DFT results

Compound & Space group & Theory & Electronic density of states at the Fermi level N(EF) [per eV per atom] \\
\hline
Al₂Ga₇ & #162 & DFT-r2SCAN & 0.36 \\
CuSc & #63 & DFT-r2SCAN & 0.81 \\
hexagonal MgB₂ & - & DFT-r2SCAN & 0.22 \\
Pt₃YSb & #107 & DFT-r2SCAN & 0.40 \\